First-principles data

According to GGA-PBEsol, the (010) surface plane of manganese rhodium silicide Mn₂Rh₃Si [#65] (film thickness 12.6 Å) has a surface energy of 1.94 J/m².
At the PET-OMat-S (machine-learned potential) level, a (001)-oriented intermetallic ZrTa₅Mo₆ surface [#71] (film thickness 20.4 Å) shows a surface energy of 2.62 J/m².
According to r2SCAN+rVV10, a (112̄0)-oriented KMnSbI₆ surface [#149] (film thickness 7.6 Å) (remark: doubtful: it includes the strain energy of another functional's geometry) has a surface energy of 0.15 J/m².
At the r2SCAN+SOC level, a (010)-oriented intermetallic V₄W₅ surface [#12] (film thickness 8.6 Å) (remark: doubtful: it includes the strain energy of another functional's geometry) shows a surface energy of 3.22 J/m².